{"formula": "ZrN (zirconium nitride)", "sg": "#225", "case": "Si on the Zr site (SiZr)", "xc": "RPBE on r2SCAN geometries", "remark": "not checked against measurements", "solution energy of Si relative to bulk Si and bulk Zr [eV]": 4.63}
{"formula": "Ni(CH2CHCH2)_ads → Ni(CH2CHCH)_ads + H_ads on silicon-terminated NiSi2(111)", "xc": "RPBE//rev-vdW-DF2", "remark": "this method puts whole depositions too far uphill", "energy of reaction with all species adsorbed separately [eV]": 0.95}
{"formula": "single Rh adatom on Rh(111) with 25% of the surface-layer atoms replaced by Ag", "xc": "GGA-PBEsol", "remark": "functionals disagree on its spin; the added element's arrangement is assumed", "shortest distance to an Rh atom at the transition state of the lowest-barrier hop [Å]": 2.30, "saddle-point height over the outermost atom of the clean surface, lowest-energy hopping path [Å]": 1.66, "Bader charge at the transition state of the lowest-barrier hop [e]": 0.02, "abs(μ_spin) on the adatom (Hirshfeld, easiest-hop saddle) [μ_B]": 0.54}
{"formula": "amorphous 1:2:1 indium-gallium-zinc oxide", "case": "O atom (neighbours Ga at 1.81 Å (which has 4 O), In at 2.10 Å (5 O), In at 2.19 Å (6 O); 2.87 Å from the defect) at an O vacancy (charge +2; the missing O was bonded to 1 In, 1 Ga and 1 Zn; nearest metals Zn at 2.1 Å, Ga at 2.7 Å, In at 2.9 Å, Zn at 3.4 Å and Ga at 3.5 Å), 1 eV broadening, energy scale calibrated to ZnO's measured peak", "xc": "r2SCAN with half a core hole", "remark": "not checked against measurements; a learned potential made the glass; includes a lasting rearrangement of the glass", "O K-edge absorption cross section at the 1st of 3 peaks [Mb]": 1.07, "maximum cross-section σ_max of O K-edge absorption peak 2 of 3 [Mb]": 1.13, "O K-edge XANES intensity at the top of peak 3 of 3 (as a cross section) [Mb]": 0.43}
{"formula": "gas-phase dissociative ionization e⁻ + ZnCl(hmds) → ZnCl⁺ + hmds + 2 e⁻", "case": "hmds: bis(trimethylsilyl)amido", "xc": "B2GP-PLYP-D3(BJ)//ωB97X-D3(BJ)", "remark": "not checked against measurements", "thermodynamic threshold energy at 0 K [eV]": 12.97}
{"formula": "MgO (magnesium oxide)", "case": "N on the O site (NO), neutral, 1 unpaired electron, 1e20 defects/cm³", "xc": "r2SCAN + T-matrix and Boltzmann transport", "remark": "this method missed its lab check; leaves out scattering by the defect's spin or reorientation; the change in the bonds probably reaches beyond the atoms calculated", "lattice thermal conductivity at 300 K with defect scattering from the mass difference only [W/(m·K)]": 53.7, "lattice thermal conductivity at 300 K with defect scattering from force-constant changes only [W/(m·K)]": 44.2}
{"formula": "silanol-terminated SiO2(101) in the α-cristobalite structure, αOH = 4.9 OH/nm² (single silanols only)", "case": "reaction O-MoCl4* + AlEt3 → O-MoEtCl3* + AlEt2Cl (ligand swap with a co-reactant; following O-H* + MoCl5 → O-MoCl4* + HCl; the grafted Mo is bonded to one O of the surface), 1.63 nm² cell", "xc": "r2SCAN+rVV10", "bond distance of the new Mo-C bond in the product state [Å]": 2.13}
{"formula": "gas-phase reaction W(OtBu)5 → W(OH)(OtBu)4 + Me2C=CH2", "xc": "PBE0-D3(BJ)", "remark": "not checked against measurements", "enthalpy of reaction at 298 K [kJ/mol]": 54.5, "reaction entropy at 298 K and 1 bar [J/(mol K)]": 195}
{"formula": "bare Mo(110)", "case": "reaction [O]* + Mo(CO)6 → [O]Mo(CO)5* + CO at a full inhibitor layer of pivalic acid (bound by tBuCOOH → C5H9O* + O* + ½ H2; 2.6 per nm²), 1.54 nm² cell", "xc": "r2SCAN+rVV10", "remark": "not checked against measurements", "reaction energy from the separated reactants to the adsorbed products [eV]": 0.50, "ΔE_rxn (separated reactants → separated products) [eV]": 2.01}
{"formula": "conversion of surface-bound RuCl2(CO)3 and Si(CH3)3 into surface-bound RuCl(CO)3 and SiCl(CH3)3 on Ru(0001)", "xc": "harmonic transition-state theory on rev-vdW-DF2", "remark": "this method missed its lab check on barriers; an earlier saddle may be higher", "common logarithm of the rate constant of the forward reaction in s⁻¹ per site, at 200 °C and unit coverages": -3.5, "common logarithm of the rate constant of the forward reaction in s⁻¹ per site, at 300 °C and unit coverages": -0.8, "common logarithm of the rate constant of the forward reaction in s⁻¹ per site, at 400 °C and unit coverages": 1.1, "log10 of the reverse rate constant in s⁻¹ at 300 °C, per site at unit coverages": 2.5}
{"formula": "wurtzite Al0.67Sc0.33N doped with 4.17% Lu on the cation sites", "case": "stress-free, one quasi-random Al30Sc16Lu2N48 cell", "xc": "r2SCAN+rVV10", "longitudinal wave velocity along the c axis at constant electric displacement [km/s]": 8.20}
{"formula": "the reaction SiI* → I* + Si* on Si-terminated C54-TiSi2(111)", "xc": "harmonic transition-state theory on rev-vdW-DF2", "remark": "this method missed its lab check on barriers; the surface itself rearranges; the saddle is mainly another motion than the bond's breaking", "log10 of the reverse rate constant in s⁻¹ at 300 °C, per site at unit coverages": 7.4}
{"formula": "IrCp(CO)2/O2 thermal ALD process for Ir on Ir(211)", "case": "doses: 10 Pa for 2 s then 100 Pa for 10 s, with 5 s purges", "xc": "a mean-field microkinetic model on RPBE//rev-vdW-DF2 (worse than guessing on published processes)", "remark": "this model missed its lab check; every site acts as a step edge in the model; the precursor already loosens a ligand as it lands; the model has no sink for the precursor's carbon, so any that stays limits growth; etching; that may be false, as this functional puts deposition too far uphill; etching may be this functional's error", "net Ir gain per ALD cycle at a substrate temperature of 300 °C [atoms/nm²]": -4600, "net Ir gain per ALD cycle at a substrate temperature of 400 °C [atoms/nm²]": -23000}
{"formula": "monoclinic arsenic triselenide", "case": "In on the As site (InAs), on the 4e site with 3 Se neighbours at a mean 2.42 Å, with the pure elements as reservoirs", "xc": "HSE06 hybrid DFT", "remark": "a lower state may be missing; not checked against measurements", "energy of formation for net charge -1 with the electron chemical potential at the VBM [eV]": 1.40, "energy of formation for net charge -2 with the electron chemical potential at the VBM [eV]": 3.33}
{"formula": "rock-salt MgO with 2 Be for Mg in 16 formula units", "case": "one quasi-random cell, (001) film at +2% biaxial strain, space group P1, pseudocubic axes a ≤ b", "xc": "GGA-PBEsol", "remark": "the same calculation in PBEsol on the r2SCAN+rVV10 structure missed its lab check", "clamped-ion permittivity ε∞,a": 3.23, "high-frequency relative permittivity ε∞ in the b direction": 3.25, "optical dielectric constant along the c axis": 3.18}
{"formula": "bare anatase TiO2 (001) slab", "case": "etch step *Ti + *OH + HF(g) → *Ti-F + H2O(g) (HF turning OH into H2O; once the site has reacted with 1 HF), 1.28 nm² cell", "xc": "RPBE//r2SCAN+rVV10", "remark": "not checked against measurements", "ΔE_rxn (separated reactants → separated products) [eV]": 0.02, "ΔE_rxn (separated reactants → separated products, most favourable site found) [eV]": -0.36}
{"formula": "gaseous ZnMeF", "case": "name: fluoro(methyl)zinc", "xc": "ωB97X-D3(BJ)", "Zn–C separation [Å]": 1.916, "Zn–F separation [Å]": 1.759, "θ_C-Zn-F [°]": 180}
{"formula": "gas-phase dissociative electron attachment e⁻ + TiCp(NH2) → Ti(NH2)⁻ + Cp", "xc": "B2GP-PLYP-D3(BJ)//ωB97X-D3(BJ)", "remark": "not checked against measurements", "thermodynamic threshold energy at 0 K [eV]": 3.84}
{"formula": "interstitial H in amorphous In-Ga-Zn oxide (In:Ga:Zn = 3:1:1)", "xc": "HISS", "remark": "a learned potential made the glass; not checked against measurements; leaves out levels buried in the valence band; some of its traps are shallow in r2SCAN, and may ionise in a larger cell", "standard deviation over sites of the filled Kohn-Sham defect level (charge -1, as a hydroxyl beside two trapped electrons) [eV]": 0.47}
{"formula": "B-doped Ge (Fd-3m, 2.0×10²⁰ cm⁻³, 0.463 at.% substitutional B)", "case": "periodic array of neutral dopants, at the undoped r2SCAN lattice, no spin-orbit coupling, conduction band edge taken at L", "xc": "TASK on r2SCAN geometries", "remark": "the same calculation in HSE06 missed its lab check; the band edge that is followed isn't the host's outermost in this method", "calculated energy gap change of the dopant-free host with an equal number of holes in a homogeneous neutralizing background [eV]": 0.002}
{"formula": "TiTaN2", "sg": "#141", "case": "diffusion of the Co_{N}-V_{N} complex, an ordered alloy", "xc": "r2SCAN meta-GGA", "remark": "this method missed its lab check", "Q at fixed vacancy concentration [eV]": 2.42}
{"formula": "an isolated pair of neutral Co and Cu atoms", "case": "lowest electronic state found, relative to the separate atoms", "xc": "scalar-relativistic CCSD(T)", "remark": "not checked against measurements; less sure, as one determinant describes the pair poorly", "pair potential V(r) at r = 0.8 Å [eV]": 217.7, "pair potential V(r) at r = 0.9 Å [eV]": 132.5, "pair potential V(r) at r = 1 Å [eV]": 80.20, "pair potential V(r) at r = 1.4 Å [eV]": 11.48}
{"formula": "excess La atom in non-crystalline LaAlO3", "case": "mean over cells' lowest sites", "xc": "DD-PBE0 on r2SCAN geometries", "remark": "not checked against measurements; a learned potential made the glass; charge or spin leaves the guest in some cells", "(3+/2+) level relative to the valence band maximum [eV]": 4.55}
{"formula": "β-Si3N4(0001) covered with NH2 (6.0 nm⁻²) and NH (6.0 nm⁻²)", "case": "band of the antisymmetric N-H stretch of NH2 bonded to Hf and Si (mixed with the N-H stretch of weakly hydrogen-bonded NH bonded to two Si; one mode per cell) at the reacting site after the step N-H* + Hf(NMe2)4 → N-Hf(NMe2)3* + HNMe2, 1.5 nm² cell", "xc": "r2SCAN+rVV10", "remark": "such values missed their lab check in r2SCAN+rVV10; the product may have lower forms; rough for a hydrogen-bonded group", "Morse-estimated fundamental ν01 [1/cm]": 3369}
{"formula": "amorphous Al2O3 with 7.2 OH per nm²", "case": "reaction MoCl5 → MoCl4* + Cl* at a full inhibitor layer of ethanethiol (bound by EtSH + OH* → C2H5S* + H2O; 4.5 per nm²), 1.11 nm² cell", "xc": "HSE06-D3(BJ)//r2SCAN+rVV10", "remark": "not checked against measurements; from a constrained structure, not a true saddle; one patch of a glass that a learned potential made; the slab has a lower form", "apparent barrier (transition state vs. separated reactants) [eV]": 0.82, "activation energy Ea referenced to the adsorbed state [eV]": 2.13, "ΔETS = ETS(with inhibitor) − ETS(without inhibitor), best site on each surface [eV]": 2.78}
{"formula": "ZrRhGe", "sg": "Pnma", "case": "r2SCAN structure, axes b < a < c", "xc": "GGA-PBEsol", "resistivity–mean free path product for transport along a, constant-λ approximation [×10⁻¹⁶ Ω m²]": 23.2, "resistivity–mean free path product for transport along b, constant-λ approximation [×10⁻¹⁶ Ω m²]": 15.2, "ρλ along the c axis at constant λ [×10⁻¹⁶ Ω m²]": 14.4, "resistivity times electron mean free path (same λ for all states, from the directional mean of the conductivity) [×10⁻¹⁶ Ω m²]": 16.8}
{"formula": "Σ43 (761)[-111] symmetric tilt grain boundary in bcc W", "xc": "r2SCAN meta-GGA", "remark": "not checked against measurements", "Griffith work of fracture to the crystal's plain, relaxed surfaces [J/m2]": 5.19, "bulk work of separation W_sep for the same planes as the GB [J/m2]": 7.37}
{"formula": "reaction MoI* + H* → Mo* + HI* on Mo/N-terminated β-Mo2N(001)", "xc": "harmonic transition-state theory on optB88-vdW//rev-vdW-DF2", "remark": "the same calculation in rev-vdW-DF2 missed its lab check on barriers; only an estimate, as no saddle converged", "common logarithm of the rate constant of the forward reaction in s⁻¹ per site, at 200 °C and unit coverages": -11.0, "common logarithm of the rate constant of the forward reaction in s⁻¹ per site, at 300 °C and unit coverages": -6.8, "common logarithm of the rate constant of the forward reaction in s⁻¹ per site, at 400 °C and unit coverages": -3.8, "log10 of the reverse rate constant in s⁻¹ at 300 °C, per site at unit coverages": 11.5}
{"formula": "Pca2₁ ZrO2", "case": "(111) film at -2% biaxial strain, single domain, axis 1 the long one and 3 along the polarization as counted from fluorite", "xc": "r2SCAN+rVV10", "remark": "not checked against measurements", "C44 [GPa]": 92, "C55 [GPa]": 101, "C66 [GPa]": 138}
{"formula": "H-covered Si(110) surface", "case": "band of the bend of SiH bonded to Ge and two Si (2 modes per cell) at the reacting site after the step H* + H* → H2(g) (at two bonded surface atoms (Ge-H and Ge-H)), 1.3 nm² cell", "xc": "r2SCAN+rVV10", "remark": "the product may have lower forms", "lowest harmonic frequency in the band [1/cm]": 609, "maximum harmonic wavenumber among the band's modes [1/cm]": 640}
{"formula": "the gas-phase reaction Co(tmeda)Cl2 → Co(CH3N(CH2)CH2CH2N(CH3)CH3)Cl + HCl", "case": "tmeda: tetramethylethylenediamine", "xc": "optB88-vdW//ωB97M-V", "remark": "the same calculation in ωB97M-V missed its lab check on main-group barriers; the saddle lies below the separated products; a bond opens before this saddle, over an unknown barrier", "activation enthalpy of an individual reaction step at 298 K [kJ/mol]": 198.7}
{"formula": "polar orthorhombic (Pca21) HfO2 with Al on 6.25% of the cation sites and Ta on 6.25% of the cation sites", "case": "(001) film at 0% biaxial strain, one quasi-random Hf28Al2Ta2O64 cell, single domain, axis 1 the long one and 3 along the polarization as counted from fluorite", "xc": "GGA-PBEsol", "remark": "not checked against measurements", "e33 piezoelectric coefficient [C/m²]": -1.46, "e31 piezoelectric coefficient [C/m²]": -2.21, "e32 piezoelectric coefficient [C/m²]": -1.59, "e15 piezoelectric coefficient [C/m²]": -0.39, "e24 piezoelectric coefficient [C/m²]": 0.70}